First-principles data

Compound; Symmetry; System; Method; Result
InHf2GeTe2; #194; -; r2SCAN+rVV10; calculated band gap 0.00 eV
Ba3Y4O9; R32; (02-27) surface; DFT-r2SCAN; surface energy 0.94 J/m2
PtTi4Te8; #164; (0001) surface, slab: large; the study of adsorption in BEEF-vdW (on RPBE's structures); spread of the adsorption energy of Cl over BEEF-vdW's ensemble 0.14 eV
Li3Ta8Ir8Al3Sn5; #160; -; DFT-r2SCAN; calculated band gap 0.98 eV